Simulation summary

## oxygen vacancy near the HfO2/GaN(0001) interface, interface 1, GaN (0001) (Ga face)/amorphous HfO2, d = 2.5 Å into the HfO2, site bonded to 3 Hf atoms
TASK results
remark: one site in one model; the defect moves or rebonds away from this site; a lower structure may be missing; the same calculation in HSE06 missed its lab check
effective correlation energy U (charge +1): -1.01 eV

## one N atom replacing one O atom in amorphous Ga-Zn oxide (Ga:Zn atomic ratio 1:5), parent site O, CN = 3: Ga (1.81 Å), Zn (1.86 Å), Zn (1.92 Å)
HISS results
remark: a learned potential made the glass; not checked against measurements, and a related check on crystals missed; a single hole may be bound too weakly; one site in one model; includes a lasting rearrangement of the glass
effective correlation energy U: 0.37 eV

## interstitial H near the interface of SiO2 on Si0.75Ge0.25(110) strained to Si, 0.6 Å into the Si0.75Ge0.25 from interface 2, bonded to 1 O at charge +1, bonded to 1 Si at charge -1
hybrid DFT (HSE06) results
remark: one site in one model; its depth differs with its charge; this method missed its lab check
effective correlation energy U (charge 0): -0.61 eV

## O interstitial in amorphous InGaZnO4, at a site where it rests at charge 0 as a peroxide ion, with O bonded to Ga at 2.04 Å, Zn at 2.16 Å, In at 2.27 Å, and O bonded to Ga at 2.06 Å, Ga at 2.15 Å, In at 2.42 Å
HSE06 (relaxed in HSE06) results
remark: a learned potential made the glass; not checked against measurements, and a related check on crystals missed; one site in one model
effective correlation energy U: -0.54 eV